Computed values

Within PBEsol-1/2, ordered Mg₀.₅Cd₀.₅Se (P4̄m2) is found to have a direct–fundamental bandgap difference ΔE_g (PBEsol-1/2) of 0.00 eV.